Formula & System & Theory & Remark & Result \\
\hline
amorphous SiO$_{2}$ surface bearing 4.1 OH groups per nm² & reaction O-H* + Si2Cl6 → O-Si(SiCl3)Cl2* + HCl (first ligand exchange; SiCl3 = trichlorosilyl), 1.45 nm² cell & HSE06-D3(BJ)//r²SCAN+rVV10 & not checked against measurements; one patch of a glass that a learned potential made & ΔE$_{ads}$ before reaction (negative if bound) -0.97 eV; reaction energy after desorption of the gaseous product, relative to the separated reactants -0.67 eV; E(separated products, best site found) − E(separated reactants) -0.80 eV; energy change from separated reactants to products still adsorbed on the surface -1.08 eV; energy cost of desorbing the gaseous product from the surface 0.40 eV \\
otherwise bromine-terminated Si(001) 2x1 surface & reaction Si2H6(g) → SiH3* + SiH3* (dissociative adsorption) at the two atoms of one dimer (bare Si and bare Si), 2.36 nm² cell & RPBE//r²SCAN+rVV10 & not checked against measurements & ΔE$_{ads}$ before reaction (negative if bound) 0.25 eV; reaction energy ΔE, separated reactants → product -1.23 eV \\